Simulation summary

At the r2SCAN on HSE06 geometries level, an In substitutional (In_C) in diamond (C) (charge +1, spin 1, about C3v symmetry, nucleus: C with 4 C at 1.48 to 1.56 Å, 1.48 Å from the atom with the most spin, mean of 3 alike) (remark: in a test radical the isotropic part was over 25% off the all-electron value) shows a ¹³C isotropic hyperfine parameter a_iso of -6.69 MHz and a dipolar ¹³C hyperfine coupling constant T (A∥ = a_iso + 2T) of 1.10 MHz.
At the DD-PBE0 on HSE06 geometries level, Sc at the Si position next to Mg at the Si position (Sc_Si–Mg_Si) in 4H-SiC in P6₃mc (4H polytype, charge -1, spin 1, on the hexagonal site of Si and the quasi-cubic site of Si, about C1 symmetry, nucleus: C with 3 Si at 1.82 to 1.84 Å and 1 Mg at 2.06 Å, 3.24 Å from the atom with the most spin) (remark: the ground state is unsure) shows a ¹³C isotropic hyperfine parameter a_iso of 7.86 MHz, a dipolar ¹³C hyperfine coupling constant T (A∥ = a_iso + 2T) of 7.32 MHz and a Voronoi spin population of the atom of 0.149 electrons.